Simulation summary

crystal	space group	system	functional	result
Cd3Au2Ni3	Pmmm, no. 47	+2.25% shear deformation between [100] and [001]	SevenNet-l3i5 (machine-learned potential)	energy relative to the unstrained cell 0.999 meV/atom; shear stress 0.875 GPa
InGa3Se3S	P3m1	+2% biaxial strain in the (0001) plane	PET-OMAD-S+D3(BJ) (machine-learned potential)	volume 23.8 Å³ per atom